1. InGaZnO4 (amorphous, low density, 4.75 g/cm³), O atom (neighbours Zn at 1.92 Å (which has 4 O), In at 2.09 Å (4 O), In at 2.45 Å (6 O), In at 2.48 Å (5 O); 2.73 Å from the defect) at an O vacancy (charge +2; the missing O was bonded to 2 In and 1 Zn; nearest metals In at 2.2 Å, Zn at 2.3 Å, In at 2.4 Å, Ga at 3.2 Å and In at 3.5 Å), convolved with a 1 eV broadening function, energies calibrated on the observed peak of ZnO: r2SCAN with a full core hole (remark: such values missed their lab check; a learned potential made the glass; includes a lasting rearrangement of the glass) peak energy of the O K-edge absorption (5th of 5 peaks) 542.6 eV